Ba₁₂Zr₉Mo₂O₃₆ (R3̄m); r2SCAN; magnetic moment per atom 0.00 μB per atom
In₂AsP (I4̄2d); HSE06; calculated bandgap 0.84 eV
HfTi₂N₃ (C2/m); r2SCAN; mass per unit volume 8.50 g cm⁻³; energy above the lowest-energy combination of other phases 26 meV per atom; D(E_F) 0.36 per eV per atom
KSn₃₀TcSe₃₂ (P1); r²SCAN+rVV10; atomic volume 27.1 Å^3/atom